CaRh2Si2 (I4/mmm), Al substituting for Si, 1 in 10 | optB86b-vdW | density of electronic states g(E) within roughly 0.4 eV on either side of the Fermi level 0.358 states/eV per atom
Ti3Nb2Cr2 (C2/m) | HSE | density of electronic states g(E) within roughly 0.4 eV on either side of the Fermi level 0.826 states/eV per atom
rock-salt InP (Fm3̄m, no. 225), Te-on-P substitution (Te_P), 1 out of 27 | optB88-vdW (remark: doubtful) | density of electronic states g(E) within roughly 0.4 eV on either side of the Fermi level 0.424 states/eV per atom
triclinic Ti-Rh-Pt-Cu compound TiRhPtCu (P1̄, no. 2) | SCAN+rVV10 | density of electronic states g(E) within roughly 0.4 eV on either side of the Fermi level 0.289 states/eV per atom
tetragonal CaCuBN (P4/nmm, no. 129) | r²SCAN | density of electronic states g(E) within roughly 0.4 eV on either side of the Fermi level 0.250 states/eV per atom
tetragonal Ti-Nb compound Ti₃Nb₂ (I4/mmm, no. 139), neutral interstitial H (Hᵢ), 25 atoms per supercell | HSE | density of electronic states g(E) within roughly 0.4 eV on either side of the Fermi level 1.052 states/eV per atom
rhombohedral La₈Ge₃AsTe₄ (R3̄m, no. 166), neutral vacancy on the Te sublattice (V_Te) (site 1 of 2), 32 atoms per supercell | GGA-PBEsol | density of electronic states g(E) within roughly 0.4 eV on either side of the Fermi level 0.418 states/eV per atom
tetragonal Hf₄NbC₅ (hafnium niobium carbide) (I4/m, no. 87), W-on-Nb substitution (W_Nb), 1 out of 4 | HSE | density of electronic states g(E) within roughly 0.4 eV on either side of the Fermi level 0.181 states/eV per atom